{"formula": "Tl5PuSe4", "sg": "C2/m", "xc": "hybrid DFT (HSE06)", "calculated least direct gap [eV]": 0.95}
{"formula": "Cs2CaZnF6", "sg": "P-3m1", "xc": "hybrid DFT (HSE06)", "calculated least direct gap [eV]": 7.38, "calculated band gap with spin-orbit coupling [eV]": 7.37}
{"formula": "orthorhombic TiInBa2Se5", "sg": "Cmc21, #36", "xc": "r2SCAN+rVV10", "calculated least direct gap [eV]": 0.86}
{"formula": "monoclinic Th2KCs3S6", "sg": "C2/m, #12", "xc": "r2SCAN+rVV10", "calculated least direct gap [eV]": 2.33, "calculated band gap with spin-orbit coupling [eV]": 2.30}